compound & system & method & remark & ¹⁷O quadrupolar coupling constant C_Q [MHz] \\
\hline
amorphous InGaZnO$_{4}$ with a low mass density of 5.53 g cm⁻³ & O atom (bonded to 1 In and 2 Ga at 1.86 to 2.06 Å), pristine structure from quench run 3 & HSE06 on r2SCAN geometries & such values missed their lab check; a learned potential made the glass & 4.54 \\